Crystal & System & Theory & d(C_ads–Cu_surf), shortest [angstrom] & Height of the precursor's Hf relative to the undisturbed layer's topmost non-H atom [angstrom] & sum of the Bader net atomic charges over the adsorbed molecule [e] \\
\hline
bare (111) face of copper & bis(cyclopentadienyl)dimethylhafnium adsorbed on a full inhibitor layer of acetylacetone (enol) (bound by Hacac → C5H7O2* + ½ H2; 2.7 per nm²), less one molecule per cell,, 1.48 nm² cell & r2SCAN+rVV10 & 2.91 & 1.5 & -0.01 \\